Calculated properties

ordered In₀.₅Ga₀.₅P₀.₇₅As₀.₂₅, film, in (112̄0) orientation,, thickness: approx. 10 Å, indexing: ordered cell, substitution: Sb for outermost As
functional: r2SCAN
VBM depth below vacuum: 5.23 eV

Cd₅ZnTe₆ (space group No. 157), (101̄0) surface, film 20.4 angstroms in thickness
functional: HSEsol
VBM depth below vacuum: 5.73 eV